Formula; Symmetry; Theory; Share of the positive part of the expansion at 300 K that modes with a negative Grüneisen parameter cancel, by HSE06 [%]
ZnAl2O4 spinel; Fd-3m; first-order quasi-harmonic phonons in HSE06 (with r²SCAN's k-mesh correction); 0.00